Formula, Symmetry, Case, Functional, Remark, Result
rhombohedral CaAgSeCl, R-3m, "biaxially strained by +3% in the (0001) plane, cell otherwise fixed", optB88-vdW, doubtful: it relaxed to a cell whose proportions differ from the given one's by over 8%, energy relative to the unstrained structure 15.22 meV/atom; average in-plane stress (σ_xx + σ_yy)/2 (tensile > 0) 3.154 GPa
MoW3N8, P-6m2, -, r2SCAN+rVV10+SOC, -, hole effective mass m_h* harmonically averaged over directions 0.387 mₑ; ΔH_mix relative to MoN2 (P-6m2) and WN2 (P-6m2) -1.395 meV/atom
rhombohedral Hg7Se6Te, R3m, -, PBEsol, -, formation energy -0.19 eV atom⁻¹
trigonal MgCd5Se4Te2, P31m, constrained to the MgZn5Se4Te2 lattice, r²SCAN, -, average nearest-neighbour interatomic distance 2.494 Å; Cd-site bond length averaged over the 4 nearest neighbours 2.573 Å
rhombohedral Pb8SSe3Te4, R-3m, -, r²SCAN, without LO-TO splitting, highest Γ-point phonon frequency 147 cm⁻¹
monoclinic ordered MgS0.6Se0.4, Cm, -1.2% biaxial strain parallel to (001), PBEsol, -, average volume per atom 23.7 Å3/atom
Fe3Ge, Pm-3m, -2% uniaxial strain along [111], HSE06, -, theoretical energy gap 0.00 eV
hexagonal ordered In0.25Al0.75Se, P63mc, under 3 GPa, rVV10, -, average volume per atom 24.8 Å3/atom
tetragonal Co3NiGa4Ge4, I-42m, -, LDA, not the ground state, magnetic moment per atom 0.07 μB per atom
spinel CdV2O4, -, -, PET-OMat-S (machine-learned potential), not the ground state; without LO-TO splitting, highest Γ-point phonon frequency 635 cm⁻¹
orthorhombic MnIrPtAu, Pmmm, -, HSEsol, -, average volume per atom 14.9 Å3/atom
LiYRhP, F-43m, -, PBEsol+DMFT, -, theoretical energy gap 0.74 eV
rhombohedral titanium nitride bromide, R-3m, "-3% strain along the [11-20] axis, no transverse cell relaxation", optB88-vdW, without LO-TO splitting, highest Γ-point phonon frequency 600 cm⁻¹
monoclinic InGaSeS, Pm, -, r2SCAN+SOC, -, average volume per atom 30.0 Å3/atom
monoclinic Rb2TeS2F4, C2/m, -, PBEsol, -, low-frequency dielectric constant 7.0
orthorhombic Hf3NbN4, Pmm2, -, r²SCAN, doubtful, electron-phonon coupling strength λ 1.224; electron mean free path at room temperature 1.488 nm
hexagonal zinc oxide, P63mc, -, r²SCAN, without LO-TO splitting, highest Γ-point phonon frequency 559 cm⁻¹
trigonal TaSnS2Se2, P3m1, -, rVV10, without LO-TO splitting, highest Γ-point phonon frequency 330 cm⁻¹
rhombohedral Ta2Nb2C3, R3m, -, r2SCAN+rVV10, -, density of electronic states g(E) within roughly 0.2 eV on either side of the Fermi level 0.273 states/eV per atom
cubic Ba4Cu, Pm-3m, constrained to the Ba4Pt lattice, r2SCAN+D3(BJ)-ATM, -, theoretical energy gap 0.00 eV
Co4As2P2SeS3, P1, -, r²SCAN, -, average volume per atom 14.1 Å3/atom
CaPdN, P4/mmm, -, PBEsol, -, "ρ_ab (phonon-limited, 300 K) 52.30 micro-ohm cm; ρ_ph(300 K) along c 2.283 micro-ohm cm; electron-phonon coupling strength λ 0.161; electron mean free path at room temperature 17.74 nm"
B19 TiAu, Pmma, -, r2SCAN+rVV10, "doubtful: the average over energy may be far from the value at the Fermi level itself, and can even change the other way", density of electronic states g(E) within roughly 0.2 eV on either side of the Fermi level 0.732 states/eV per atom
KB3S5, P1, +1.2% uniaxial strain along [010], HSE06, -, "theoretical E_g^dir 3.635 eV; energy relative to the unstrained structure 1.226 meV/atom; uniaxial stress (+ tensile, − compressive) 1.505 GPa"
Rb4H4TeSSe2, Cm, -, PBEsol, -, bulk modulus 11 GPa
orthorhombic ScLiGaAl, Pmmm, -, r2SCAN+SOC, -, formation energy -0.42 eV atom⁻¹
Hg2Mg3S2Te3, Imm2, -, PET-MAD-S 1.6 (machine-learned potential), -, average volume per atom 29.8 Å3/atom
cubic LiMgPtSb, F-43m, -, r²SCAN, -, formation energy -0.66 eV atom⁻¹
orthorhombic Ga3PAsSb, C2221, constrained to the Al3PAsSb lattice, PBE0+SOC, -, theoretical E_g^dir 1.759 eV
orthorhombic Hf2ZrN, Immm, -, r2SCAN+SOC, -, average volume per atom 17.6 Å3/atom
tetragonal Ni5Au, P4/mmm, -, BEEF-vdW, -, transverse sound velocity v_t of the polycrystalline aggregate 2.306 km/s; elastic Debye temperature θ_D 333.0 K
Na2SrSbF, P4/mmm, -, r2SCANh, -, theoretical E_g^dir 1.885 eV